According to r²SCAN, C3Co3Mn4Y2 in C2/c has a C 2p orbital occupancy per atom of 3.3 and an E_F-referenced center of mass of the occupied C 2p partial DOS of -4.28 eV. At the HSE06 level, MgSiSr in P63/mmc shows a calculated electronic band gap of 0.3 eV. At the r2SCAN+rVV10 level, Ag2Cl12Pb5 in C2/m shows a volume per atom of 28 A^3/atom. According to r²SCAN, La6TiGe2S14 in P3 has an electron effective mass in the ab plane of 1.8 mₑ and an electron effective mass along the c axis of 0.74 mₑ. At the r²SCAN level, SrY3Al8 in P3m1 shows a minimum Al–Al interatomic distance of 2.74 Å, an Y–Al nearest-neighbor distance of 3.24 Å and a Sr–Al nearest-neighbor distance of 3.29 Å. According to r²SCAN, CeGeTi in I4/mmm has a L* value of 74, a CIELAB red-green coordinate a* of 1, a colour coordinate b* of 4 and a chroma (C*_ab) of 4. At the r2SCAN+U shifted to the HSE06 gap level, O5PRbV in P212121 shows a n (E ∥ a, λ = 589 nm) of 1.60, a n (E ∥ b, λ = 589 nm) of 1.68 and an index of refraction along c at a wavelength of 589 nm of 1.73. At the r²SCAN level, As2Ti6Zn in P-62m shows an As 4p orbital occupancy per atom of 3.9 and an E_F-referenced center of mass of the occupied As 4p partial DOS of -4.04 eV. At the HSE06 level, FMoO2 in Cm shows a calculated electronic band gap of 0.0 eV. According to HSE06, Y3UN4 in I4/mmm has a calculated electronic band gap of 0.0 eV. At the r²SCAN level, CuNiScZr in Amm2 shows a spectral reflectance R(λ) at 450 nm of 48 %, a spectral reflectance R(λ) at 550 nm of 54 %, a spectral reflectance R(λ) at 633 nm of 57 % and a spectral reflectance R(λ) at 650 nm of 58 %. According to r2SCAN+rVV10, Br6K2S in Fm-3m has a calculated direct gap E_g^dir of 1.82 eV.